Calculated properties

* Ti2CB (space group P-3m1): PBEsol+DMFT maximum long-time d-shell magnetic moment in the paramagnetic phase 0.060 μB, largest instantaneous d-shell magnetic moment 1.522 μB, quasiparticle mass renormalization 1.075
* ScTiP2 (space group I41/amd): PBEsol+DMFT maximum long-time d-shell magnetic moment in the paramagnetic phase 0.170 μB, largest instantaneous d-shell magnetic moment 1.585 μB, quasiparticle mass renormalization 1.159
* Hf5NbAu2 (space group P-4m2): PBEsol+DMFT maximum long-time d-shell magnetic moment in the paramagnetic phase 0.216 μB, largest instantaneous d-shell magnetic moment 1.778 μB, quasiparticle mass renormalization 1.050
* BaRh2Ga (space group R-3m): PBEsol+DMFT maximum long-time d-shell magnetic moment in the paramagnetic phase 0.089 μB, largest instantaneous d-shell magnetic moment 1.149 μB, quasiparticle mass renormalization 1.165
* D019 WCo3 (space group P63/mmc), -1.5% biaxial strain in the (10-10) plane: PBEsol+DMFT maximum long-time d-shell magnetic moment in the paramagnetic phase 0.221 μB, largest instantaneous d-shell magnetic moment 1.455 μB, quasiparticle mass renormalization 1.493
* Sr2TiGaN (space group P4/mmm): PBEsol+DMFT maximum long-time d-shell magnetic moment in the paramagnetic phase 1.054 μB, largest instantaneous d-shell magnetic moment 1.671 μB, quasiparticle mass renormalization 3.295
* SnAuNi (space group I4/mmm, No. 139), -1.5% uniaxial strain along [100]: PBEsol+DMFT maximum long-time d-shell magnetic moment in the paramagnetic phase 0.125 μB, largest instantaneous d-shell magnetic moment 0.970 μB, quasiparticle mass renormalization 1.373
* InNiO2 (space group C2/m): PBEsol+DMFT maximum long-time d-shell magnetic moment in the paramagnetic phase 1.040 μB, largest instantaneous d-shell magnetic moment 1.521 μB, quasiparticle mass renormalization 3.172